Task: estimate the HSEsol result for Ir₆VTi (space group P6̄m2, hexagonal) (P = 5 GPa).
Answer: calculated energy gap 0.00 eV

Task: estimate the DFT (PBEsol) result for Ru₂Cu₃Ti₅ (space group P3m1, trigonal).
Answer: density of states N(E) averaged over approximately E_F ± 0.2 eV 1.048 states/eV per atom

Task: estimate the HSE12s result for ZrIrSi (space group Pnma).
Answer: cell volume per atom 15.8 Å³/atom

Q: What does PET-OMat-S (machine-learned potential) give for Ga₂Zr₄S (space group C2/m, monoclinic) (remark: without LO-TO splitting)?
A: The maximum zone-center phonon frequency (no LO-TO splitting) is 381 cm⁻¹.

Task: estimate the rVV10 result for C₁₀H₂F₂O₂S₂ (space group C2/c, monoclinic).
Answer: formation energy from the elements -0.32 eV atom⁻¹

Task: estimate the DFT (PBEsol) result for hcp Ni (space group P63/mmc) (+3% uniaxial strain along [0001]).
Answer: average strain perpendicular to the loading direction -0.726 %

Q: What does HSE06 hybrid DFT give for Au2ZnIn3 (space group Pn-3m)?
A: The incompressibility is 75 GPa.

Task: estimate the Stillinger-Weber (force field) result for Zn7S5SeTe (space group R3m) (+0.5% uniaxial strain along [0001]).
Answer: total energy per atom referenced to zero strain 0.158 meV atom⁻¹ and σ (uniaxial, tension positive) 0.471 GPa

Task: estimate the PET-OMat-S (machine-learned potential) result for V₂SnO₆ (space group C2/c, monoclinic).
Answer: cell volume per atom 11.8 Å³/atom

Q: What does r2SCAN meta-GGA give for NbB₂ (space group P6₃/mmc, hexagonal)?
A: The incompressibility is 275 GPa.

Q: What does SOGGA give for Ni₂Fe₅Mn (space group P4/mmm, tetragonal)?
A: The total magnetic moment per atom is 2.10 Bohr magnetons per atom.

Task: estimate the HSE06 hybrid DFT result for YSrF₅ (space group Immm, orthorhombic).
Answer: mass density 3.236 g/cm³, average nearest-neighbour interatomic distance 2.187 Å, a 4.295 Å, unit-cell parameter b 7.220 Å, c 8.985 Å and average nearest-neighbor distance at the 6-coordinate Y site 2.160 Å

Q: What does SevenNet-l3i5 (machine-learned potential) give for Ga₂AlAg₃S₆ (space group P31m, trigonal) (ordered, space group P31m, 67% unlike pairs)?
A: The cell volume per atom is 19.3 Å³/atom.

Task: estimate the r2SCAN meta-GGA result for Ga₂In (space group I4/mmm, tetragonal).
Answer: cell volume per atom 20.9 Å³/atom

Q: What does DFT (PBEsol) give for BiRhSe (space group P2₁3, cubic) (P = 1.5 GPa)?
A: The median energy of optical transitions is 1.812 eV.

Task: estimate the r2SCAN meta-GGA result for WTi2Ge2Si4 (space group C2/m).
Answer: density of states N(E) averaged over approximately E_F ± 0.2 eV 0.412 states/eV per atom